{"formula": "KNa3FeH6", "sg": "R-3m, no. 166", "xc": "r2SCAN shifted to the HSE06 gap", "ordinary refractive index at 589 nm": 1.73, "RI at 589 nm (along c)": 1.72}